Calculated properties

r2SCAN+rVV10 predicts that the reaction Ga(C2H5)3(g) → Ga(C2H5)2* + C2H5* (dissociative adsorption; Ga(C2H5)2 goes to the P atom and C2H5 to the In atom) at two top atoms that face each other across a trough (bare In and bare P) on clean InP(110) (1.47 nm² cell) has a ZPE correction to the activation barrier, relative to the adsorbed state of -0.03 eV, a ΔE_ZPE of the TS with respect to the separated reactants of -0.03 eV, a ZPE correction to the adsorption energy of the unreacted adsorbed state of 0.00 eV and a ΔE_ZPE of the product state, referenced to the separated reactants of 0.00 eV. PBE0-D3(BJ)//ωB97X-D3(BJ) gives the gas-phase protolysis RuF5 + HN(CH3)2 → Ru(N(CH3)2)F4 + HF (remark: the same calculation in ωB97M-V missed its lab check on activation energies) a 298 K activation enthalpy along the spin-quartet route from the free reactants of -108.2 kJ/mol. PW6B95-D3(BJ)//ωB97X-D3(BJ) gives the gas-phase protolysis Ti(N(CH3)2)2Cl2 + HCl → Ti(N(CH3)2)Cl3 + HN(CH3)2 (remark: the same calculation in ωB97M-V missed its lab check on activation energies) a ΔH‡(298 K) relative to separated reactants on the singlet surface of -10.2 kJ/mol. r2SCAN+rVV10 gives the etch step (*O)2SiF2 + HF(g) + NH3(g) → (*O)SiF3 + *OH + NH3(g) (HF breaking the Si-O back bond, with NH3 as the proton's relay; once the site has reacted with 1 HF) on α-quartz SiO2(10-10) with 7.6 vicinal silanols per nm² (1.31 nm² cell) (remark: this method missed its lab check on barriers; a better way to the gas may need less; a lower path may exist; a proton is already shared or passed in the adsorbed state) an overall energy barrier (largest increase from any state to a subsequent one, including desorption) of 1.62 eV. r2SCAN on HSE06 geometries gives Mg_{B}-H_{i} in c-boron nitride (charge +1, spin 1/2, about Cs symmetry, nucleus: N with 3 B at 1.50 to 1.52 Å and 1 Mg at 1.83 Å, 2.99 Å from the atom with the most spin, mean of 2 alike) (remark: probably depends on the cell's size) a ¹⁴N nuclear quadrupole coupling constant of -2.99 MHz and a Voronoi atomic spin population ρ of 0.047 electrons. hybrid DFT (HSE06) predicts that Li_{Ga}-O_{N} in wurtzite gallium(III) nitride in P63mc, hexagonal (charge +1, spin 1, about C1 symmetry, nucleus: N with 3 Ga at 1.95 Å and 1 Li at 2.31 Å, with the most spin, mean of 2 alike) has a ¹⁴N Fermi contact hyperfine constant of 12.7 MHz, a ¹⁴N anisotropic hyperfine constant b (A∥ = a + 2b) of 17.4 MHz, a ¹⁴N nuclear quadrupole coupling constant of 4.37 MHz, a ηQ of 0.03, a Voronoi atomic spin population ρ of 0.755 electrons and a l = 0 projected spin population in the atom's PAW sphere of 0.019 electrons. harmonic transition-state theory on RPBE//rev-vdW-DF2 predicts that the reaction Hf(HN(CH3)2)Cp(NH)* → HfCp(NH)* + HN(CH3)2* on Hf/N-terminated HfN(100) has a log10(k1/s⁻¹), forward step, T = 200 °C of 10.1, a log10(k1/s⁻¹), forward step, T = 300 °C of 10.6, a log10(k1/s⁻¹), forward step, T = 400 °C of 10.9 and a log10 of the reverse rate coefficient in s⁻¹ per surface site at 300 °C, for unit coverages of the reacting species of 4.5. PBEsol on HSE06 geometries predicts that Mg_{Hf}-H_{i} in o-hafnium dioxide in Pca21, orthorhombic (0 charge state, S = 1/2, symmetry close to C1) (remark: this charge is never the stable one; the electron may be partly the host's own) has a total spin population on the H atoms of 0.00 electrons, a total spin population on the Hf atoms of -0.02 electrons, a total spin population on the Mg atoms of 0.00 electrons and a total spin population on the O atoms of 1.03 electrons. binary-encounter-Bethe (BEB) theory on G0W0 levels//ωB97X-D3(BJ) predicts that gaseous HfCl(OH)2 (name: chlorodihydroxohafnium) (remark: not checked against measurements) has an electron-impact ionization rate constant (Maxwellian EEDF, Te = 2 eV) of 7.2e-16 m³/s, an electron-impact ionization rate constant (Maxwellian EEDF, Te = 3 eV) of 4.1e-15 m³/s, an electron-impact ionization rate constant (Maxwellian EEDF, Te = 5 eV) of 2.1e-14 m³/s and an electron-impact ionization rate constant (Maxwellian EEDF, Te = 10 eV) of 9.5e-14 m³/s. HSE06 on r2SCAN+rVV10 geometries predicts that a bilayer of H-WSeTe (Se-W-Te from the bottom) in AbA CbC stacking (site order: bottom to top, uppercase = anion) (remark: not checked against measurements) has a calculated bandgap of 1.13 eV. DFT (r2SCAN) gives an O atom (bonded to 1 Ga and 3 Zn; 2.91 Å from the defect) (the lower in shift of 2 such) at interstitial H (charge -1; as a hydroxyl; nearest metals Ga at 2.2 Å, Ga at 2.5 Å, Zn at 2.6 Å, Zn at 2.6 Å and Zn at 2.9 Å) in amorphous gallium-zinc oxide (1:5 Ga:Zn) (remark: not checked against measurements; a learned potential made the glass; it may ionize in a larger cell; metals trap two of the electrons, and in HSE06 such forms are almost never as stable as charge +1; without the cell's charged background, about 0.2 eV higher per unit of positive charge; with the core hole its sign may differ) an initial-state O 1s core-level binding energy shift relative to the O average in the defect-free film of 0.25 eV and an O 1s binding energy shift in the initial-state approximation, relative to the same atom without the defect of 0.19 eV. rev-vdW-DF2//r2SCAN+rVV10 predicts that the etch reaction SrF2(s) + 2 NH3(g) → Sr(NH2)2(g) + 2 HF(g) of bulk SrF2 in Fm-3m (remark: only r2SCAN+rVV10 has a lab check's verdict) has a net reaction energy per atom removed of 7.51 eV. hybrid DFT (HSE06) gives a Ga atom (bonded to 3 N at 1.91 to 1.94 Å and 1 Cl at 2.19 Å; bonded to the added Cl; 1.1 Å into the GaN from the interface at the Ga face (0001) of GaN) at a Ga dangling bond (backed by three N) with added Cl (charge 0; 0.1 Å into the GaN from the interface at the Ga face (0001) of GaN) in a stack of Al2SiO5/GaN(0001) interface (remark: one small model of the interface; includes a wider rearrangement of the stack) a ground-state IAO charge of Ga of 0.81 e. r2SCAN ΔSCF on r2SCAN+rVV10 geometries predicts that a C atom (bonded to 3 H and Al, and to Ge of the surface) of intact adsorbed AlMe3 on bare Ge(100) p(2×2) surface with tilted dimers (adsorption density 0.78 nm⁻²) (remark: its lab check passed, but had no case like this; at best metastable, as a reacted form is lower) has a C 1s binding energy (referenced to the vacuum level of the adsorbate-free surface, calibrated to one measured line) of 289.32 eV. G0W0@ωB97X-D3(BJ)//ωB97X-D3(BJ) predicts that gaseous InF2 (name: indium difluoride) (remark: not checked against measurements) has a binding energy of the occupied level numbered 1 from the HOMO, degenerate sets counted once of 10.1 eV, a binding energy of the occupied level numbered 2 from the HOMO, degenerate sets counted once of 13.6 eV, a binding energy of the occupied level numbered 3 from the HOMO, degenerate sets counted once of 13.9 eV, a binding energy of the occupied level numbered 4 from the HOMO, degenerate sets counted once of 14.5 eV, a binding energy of the occupied level numbered 5 from the HOMO, degenerate sets counted once of 15.2 eV and a binding energy of the occupied level numbered 6 from the HOMO, degenerate sets counted once of 15.9 eV. DFT-PBEsol predicts that an adsorbed Au monomer on W(110) stretched biaxially by 1.5% (remark: the same calculation in r2SCAN+rVV10 missed its lab check on metal adatoms) has an adsorption energy referenced to the isolated gas-phase atom (negative if bound) of -4.195 eV.